First-principles data

| crystal | symmetry | theory | refractive index at long wavelengths | electronic permittivity | refractive index at 589 nm | Abbe number | onset of direct absorption at 1 per μm [eV] | calculated onset above band gap [eV] |
|---|---|---|---|---|---|---|---|---|
| Ac2MgCoO6 | Fm-3m | r2SCAN+U shifted to the HSE06 gap | 2.29 | 5.25 | 2.43 | 9.7 | 2.85 | 0.01 |